Crystal, Space group, Method, Result
Ta3Nb2W, P21/m, DFT-r2SCAN, average Bader charge of Ta 0.09 e; average Bader charge of Nb 0.29 e; average Bader charge of W -0.86 e
PbTcO₄I, "C2/m, No. 12", r2SCAN+rVV10, average Bader charge of Pb 1.37 e; average Bader charge of Tc 2.61 e; average Bader charge of O -0.88 e; average Bader charge of I -0.46 e
Ni₂Al₂Se₅, "P3̄m1, No. 164", r2SCAN+rVV10, average Bader charge of Ni 0.70 e; average Bader charge of Al 2.20 e; average Bader charge of Se -1.16 e
Hf3Ti3Al2, Pmmm, DFT-r2SCAN, average Bader charge of Hf 0.16 e; average Bader charge of Ti 0.57 e; average Bader charge of Al -1.10 e
Ra₂Si₅N₈, "Pmn2₁, No. 31", DFT-r2SCAN, average Bader charge of Ra 1.51 e; average Bader charge of Si 3.16 e; average Bader charge of N -2.36 e
Ca₇Sn₃N₂, "Cmmm, No. 65", DFT-r2SCAN, average Bader charge of Ca 1.35 e; average Bader charge of Sn -1.78 e; average Bader charge of N -2.05 e
LaPdPt₂Ga₂, "P3̄m1, No. 164", DFT-r2SCAN, average Bader charge of La 1.69 e; average Bader charge of Pd -0.27 e; average Bader charge of Pt -1.28 e; average Bader charge of Ga 0.58 e
MgMn₅I₁₂, "C2/m, No. 12", r2SCAN+U+rVV10, average Bader charge of Mg 1.68 e; average Bader charge of Mn 1.22 e; average Bader charge of I -0.65 e
V₄CoIr₅, "P4/mmm, No. 123", DFT-r2SCAN, average Bader charge of V 1.19 e; average Bader charge of Co 0.49 e; average Bader charge of Ir -1.05 e
Nb₂Se₂ICl, "Imm2, No. 44", r2SCAN+rVV10, average Bader charge of Nb 1.37 e; average Bader charge of Se -0.78 e; average Bader charge of I -0.48 e; average Bader charge of Cl -0.70 e
C₃H₅F₅N₂O₂V₂, "P2₁, No. 4", r2SCAN+rVV10, average Bader charge of V 2.21 e; average Bader charge of C 0.65 e; average Bader charge of O -0.83 e; average Bader charge of N -1.35 e; average Bader charge of H 0.33 e; average Bader charge of F -0.74 e
Ba₃PtSn₃, "C2/m, No. 12", DFT-r2SCAN, average Bader charge of Ba 1.20 e; average Bader charge of Pt -1.40 e; average Bader charge of Sn -0.74 e